Simulation summary

Compound  System  Functional  Remark  Closest H···O contact, H of the molecule to O of the surface [Å]  Precursor Hf height above the top non-hydrogen atom of the undisturbed layer [Å]  Bader charge of the adsorbate [e]
methylated amorphous SiO2 (a model of SiOCH), with 2.8 Si-CH3 and 1.4 OH per nm²  tetrakis(dimethylamido)hafnium adsorbed on a full inhibitor layer of bis(dimethylamino)dimethylsilane (bound by SiMe2(NMe2)2 + H* → SiC4H12N* + C2H7N; 0.7 per nm²), 1.45 nm² cell  r2SCAN+rVV10  one patch of a glass that a learned potential made; the slab may have a lower form  2.29  -0.3  0.03